Calculated properties

Compound & Symmetry & Case & Functional & Remark & Fermi contact term for ⁶⁹Ga [MHz] & b(⁶⁹Ga) (axial hf term, A∥ = a + 2b) [MHz] \\
\hline
wurtzite gallium nitride & - & Fe-on-Ga substitution (Fe_Ga), charge 0, spin 5/2, about C3v symmetry, nucleus: Ga with 4 N at 1.95 to 1.96 Å, 5.19 Å from the atom with the most spin & HSE06 & the isotropic part lacks core polarization & -0.70 & 0.13 \\
beta-gallium oxide & - & O interstitial (Oᵢ), charge -1, spin 1/2, about Ci symmetry, nucleus: Ga with 5 O at 1.86 to 2.00 Å, 2.0 Å from the atom with the most spin, mean of 2 alike & r2SCAN on HSE06 geometries & this charge is never the stable one; the isotropic part lacks core polarization; in a test radical the isotropic part was over 25% off the all-electron value & -76.8 & -1.29 \\
IGZO (InGaZnO₄) & P2/m & Se-on-O substitution (Se_O), Ga and Zn ordered in rows, charge +3, spin 1/2, on the O site with 1 Ga and 3 In at a mean 2.15 Å, about C1 symmetry, nucleus: Ga with 4 O at 1.81 to 1.93 Å and 1 Se at 2.63 Å, 2.63 Å from the atom with the most spin & DD-PBE0 on HSE06 geometries & this charge is never the stable one; the isotropic part lacks core polarization & -28.2 & 2.68 \\
zinc-blende gallium arsenide & - & C in an interstitial position (Cᵢ), charge +1, spin 1/2, about C2v symmetry, nucleus: Ga with 4 As at 2.43 to 2.46 Å, 3.47 Å from the atom with the most spin, mean of 4 alike & HSE06 & the isotropic part lacks core polarization & 115 & 9.06 \\